{"compound": "monoclinic ZrO2", "space_group": "P21/c", "system": "Al on Zr's site next to a vacancy of O, charge -1, on the O site with 4 Zr at 2.15 to 2.27 Å", "method": "r²SCAN", "remark": "such values missed their lab check", "O 1s initial-state CLS (binding-energy scale, perfect-crystal reference) of one atom at a distance of 1.9 Å from the defect centre [eV]": -0.41, "O 1s initial-state CLS (binding-energy scale, perfect-crystal reference) of one atom at a distance of 2.0 Å from the defect centre [eV]": -0.40, "mean initial-state O 1s binding energy shift of 2 atoms at 2.2 Å from the defect centre, relative to the pristine crystal [eV]": -0.37, "initial-state O 1s BE shift vs. pristine bulk (one atom at 3.0 Å from the defect center, lower-valued of 2 distinct environments there) [eV]": -0.37, "initial-state O 1s core-level shift (CLS, binding-energy scale) from pristine bulk for one atom in the shell 3.0 Å from the defect center, higher in value of the shell's 2 site classes [eV]": -0.15, "O 1s initial-state CLS (binding-energy scale, perfect-crystal reference) of one atom at a distance of 3.1 Å from the defect centre [eV]": -0.20}
{"compound": "bixbyite In2O3", "space_group": "Ia-3", "system": "Se on O's site, charge +2", "method": "r²SCAN", "remark": "such values missed their lab check", "O 1s initial-state CLS (binding-energy scale, perfect-crystal reference) of one atom at a distance of 1.8 Å from the defect centre [eV]": 2.32, "initial-state O 1s BE shift vs. pristine bulk (one atom at 3.0 Å from the defect center, lower-valued of 2 distinct environments there) [eV]": 0.62, "initial-state O 1s core-level shift (CLS, binding-energy scale) from pristine bulk for one atom in the shell 3.0 Å from the defect center, higher in value of the shell's 2 site classes [eV]": 0.77, "O 1s initial-state CLS (binding-energy scale, perfect-crystal reference) of one atom at a distance of 3.1 Å from the defect centre [eV]": 0.60, "initial-state O 1s BE shift vs. pristine bulk (one atom at 3.3 Å from the defect center, lower-valued of 2 distinct environments there) [eV]": 1.03, "initial-state O 1s core-level shift (CLS, binding-energy scale) from pristine bulk for one atom in the shell 3.3 Å from the defect center, higher in value of the shell's 2 site classes [eV]": 1.09}
{"compound": "α-aluminum oxide", "system": "pair made of silicon substituting for aluminum and an oxygen monovacancy (SiAl–VO), in the q = -1 charge state", "method": "r²SCAN", "remark": "such values missed their lab check", "initial-state O 1s BE shift vs. pristine bulk (one atom at 2.0 Å from the defect center, lower-valued of 2 distinct environments there) [eV]": 0.26, "initial-state O 1s core-level shift (CLS, binding-energy scale) from pristine bulk for one atom in the shell 2.0 Å from the defect center, higher in value of the shell's 2 site classes [eV]": 0.33, "initial-state O 1s BE shift vs. pristine bulk (one atom at 2.5 Å from the defect center, lower-valued of 2 distinct environments there) [eV]": -1.76, "initial-state O 1s core-level shift (CLS, binding-energy scale) from pristine bulk for one atom in the shell 2.5 Å from the defect center, higher in value of the shell's 2 site classes [eV]": -1.59, "O 1s initial-state CLS (binding-energy scale, perfect-crystal reference) of one atom at a distance of 2.9 Å from the defect centre [eV]": -0.35, "O 1s BE shift vs. the defect-free crystal in the initial-state approximation (single atom 3.0 Å from the defect centre, 3rd highest in value of 3 environments at this distance) [eV]": -1.46}
{"compound": "IGZO", "space_group": "#10", "system": "pair made of tungsten substituting for indium and a native oxygen interstitial (W_In–O_i), Ga and Zn arranged in rows, +1 charge state, 6-fold oxygen-coordinated In site, bond lengths 2.17 to 2.23 Å", "method": "r²SCAN", "remark": "such values missed their lab check", "O 1s initial-state CLS (binding-energy scale, perfect-crystal reference) of one atom at a distance of 1.0 Å from the defect centre [eV]": 0.22, "initial-state O 1s core-level binding energy shift relative to the pristine crystal, averaged over 2 atoms at 1.9 Å from the defect center (lower value of 2 inequivalent site types at that distance) [eV]": 0.49, "initial-state O 1s core-level shift (CLS, binding-energy scale) from pristine bulk for one atom in the shell 1.9 Å from the defect center, higher in value of the shell's 2 site classes [eV]": 0.69, "mean initial-state O 1s binding energy shift of 3 atoms at 2.9 Å from the defect centre, relative to the pristine crystal [eV]": 0.38, "O 1s initial-state CLS (binding-energy scale, perfect-crystal reference) of one atom at a distance of 3.3 Å from the defect centre [eV]": -0.41, "ΔEB(O 1s) relative to the perfect crystal (initial state, mean of 2 atoms 3.6 Å from the defect centre, 3rd highest value among 3 kinds of site there) [eV]": 0.34}